First-principles data

## LaV2B6 in Immm
phonons alone in r2SCAN, at 300 K results
mean free path of electrons at 300 K in r2SCAN: 7.8 nm